First-principles data

r2SCAN (on a learned potential's structures, which DFT didn't relax again where its forces were small, with any size correction from that potential's own relaxations) run on lithium tungsten oxide (space group Fd-3m), ion: H, by: interstitial, directions: 1 finished: interstitial H migration barrier along the lowest-energy path = 0.14 eV